DFT results

compound; space group; case; theory; remark; near-Fermi-level density of states (DOS, window half-width ≈ 0.2 eV) [states/eV per atom]
Te4 Ti1; P4/mcc; (110) surface, film 13.7 angstroms in thickness; r²SCAN+SOC; -; 0.301
C2 Ga1 Ge1 Hf4; P-6m2; (11-20) surface, film 8.2 angstroms in thickness; BEEF-vdW; -; 0.620
Sc3Ni2Ga; P4/mmm; (110) surface, 4.5 Å film; BEEF-vdW; doubtful; 0.946
ZrIr2Si; -; (001) film, about 10 Å thick (on the ordered crystal's own axes), with Ni for the outermost Ir; hybrid DFT (HSE06); -; 0.425